First-principles data

Within DFT-HSE06, Y at the Zr position (YZr) in zircon-type ZrSiO4 is found to have a M_tot (q = +1) of 2 μ_B, a M_tot (q = 0) of 1 μ_B and a M_tot (q = -1) of 0 μ_B.